{"compound": "Fe8Ga", "space_group": "P-3m1", "method": "DFT (r2SCAN)", "shear elastic modulus [GPa]": 68, "Young's modulus of elasticity [GPa]": 181}
{"compound": "Au₂SiS₃ (110) surface", "space_group": "#21", "method": "r2SCAN+rVV10", "E_surf [J/m2]": 0.39}
{"compound": "CsCuTiSeS₂", "space_group": "#20", "method": "r2SCAN+rVV10, from the elastic constants", "longitudinal sound velocity v_l (polycrystalline average) [km/s]": 3.16, "shear-wave speed in the polycrystal [km/s]": 1.81, "elastic Debye temperature [K]": 192}
{"compound": "Y2AuGaO5", "space_group": "P31m", "method": "hybrid DFT (HSE06)", "calculated band gap [eV]": 3.38}